Simulation summary

When sodium barium phosphide (NaBaP) (P-62m) is calculated with LAK, the net spin moment is 0.0 Bohr magnetons per atom. We ran r2SCAN on Li3SbSe3 (R3c) and found that its formation energy is -1.0 eV/atom. We ran r²SCANh on AgCKO3 (Ibca) and found that its computed band gap is 3.5 eV. We ran DD-r²SCANH with spin-orbit coupling on lithium copper hafnium sulfide (LiCu3HfS4) (P-43m) and found that its smallest vertical gap relative to the band gap E_g, both from DD-r2SCANH is 0.05 eV.